First-principles data

r2SCAN shifted to the HSE06 gap run on Sr₂HfTcO₆ (#225) finished: refractive index at long wavelengths = 2.15, electronic permittivity = 4.61, refractive index at 589 nm = 2.24, onset of direct absorption at 1 per μm = 3.43 eV, calculated onset above band gap = 1.21 eV, onset of direct absorption at 10 per μm = 3.51 eV